Mn₃Nb₂Ge (R3̄m, No. 166) was studied in HISS, where its magnetization M equals 2.01 μB/atom.
Within r2SCAN+rVV10, HfZrO (P3m1) is found to have a calculated energy band gap of 0.00 eV.
Within HSE06, Ga₂InSb₃ (Cmc2₁, No. 36) is found to have a calculated Eg^dir of 0.486 eV.
Within HSE06, FeLaBa₂O₆ (Fm3̄m, No. 225) (remark: not the ground state) is found to have a magnetization M of 0.30 μB/atom.
Within PET-OMat-S (machine-learned potential), Al₆Ti₃ZrHf₂ (C2/m, No. 12) is found to have an average volume per atom of 17.6 Å³/atom.
CuScO2 (C2/m) was studied in HSE06, where its calculated energy band gap equals 3.63 eV. When CuScO2 (phase not stated) is measured, the optical gap is 3.3 eV.
Within r2SCAN+D3(BJ), La₂SrO₄ (C2/m, No. 12) is found to have an orientationally averaged effective hole mass (harmonic average) of 2.456 m_e.
AcSBr (P4/nmm) was studied in r2SCAN, where its calculated energy band gap equals 3.59 eV.
Within r2SCAN, InGa3AlAs5 (R3m) is found to have a calculated Eg^dir of 0.540 eV.
Within HSE06+BSE, Al2B3N5 (I-4m2) (+2% biaxial strain in the (100) plane) is found to have a lowest direct exciton binding energy of 0.358 eV and a refractive index at 589 nm including excitonic effects of 2.128.
Sn2S3Se (C2/m) was studied in r2SCAN+D3(BJ), where its average volume per atom equals 24.2 Å³/atom.
ZnMo₂ (P3̄m1, No. 164) was studied in r2SCAN, where its electrical resistivity at 300 K equals 11.4 μΩ cm.
Within PBEsol, AgScSeTe (R3̄m, No. 166) (remark: without LO-TO splitting) is found to have an ω_max(Γ) of 223 cm⁻¹.
Within r2SCAN, Hf₆CNO (P312, No. 149) is found to have a DOS within ~0.2 eV of EF of 0.598 states/eV per atom.
Ca₂NaKF₂Br₄ (Amm2, No. 38) was studied in r2SCAN (remark: without LO-TO splitting), where its ω_max(Γ) equals 435 cm⁻¹.
MgSeO₄ (magnesium selenate) (I4̄, No. 82) was studied in r2SCAN, where its energy difference ΔE with respect to the Cmcm phase equals 74.34 meV per atom.